First-principles data

formula, space group, case, method, remark, result
Ti3Sc2Si4, P2_1/c, -, r2SCAN+rVV10, -, net spin moment 0.00 μB/atom
Sc2SiTe (10-14), R-3m, -, the study of adsorption in HSE06+D4 (starting from r2SCAN's structures), -, energy of adsorption of CO from the D4-corrected HSE06 hybrid functional -0.95 eV
Ti2CuGa, P4/mmm, (311) surface, DFT-r2SCAN, -, specific surface energy 1.97 J/m2
Ga2Ni3Nb3 (001), Cmcm, -, DFT-r2SCAN, "on (001), with the saddle 0.13 eV below the gas", ΔE‡_diss from H2O(g) (r²SCAN) 0.00 eV
FeW2B2, Immm, -, DFT-r2SCAN, -, ρ_calc 14.30 g/cm³; decomposition energy (negative if stable) 16 meV per atom; E_coh 6.96 eV/atom; electronic density of states at the Fermi level N(E_F) 0.41 per eV per atom
Cd8CuSb15 (11-1), P1, -, r2SCAN+rVV10, may be polar, specific surface energy 0.45 J/m2
NdLiO2, P2_1/c, -, DFT-r2SCAN, -, ρ_calc 6.15 g/cm³; decomposition energy (negative if stable) -9 meV per atom
ZnV2O6, Pbcn, "neutral V vacancy, V-rich", r2SCAN+U, -, defect formation enthalpy ΔH_f 10.78 eV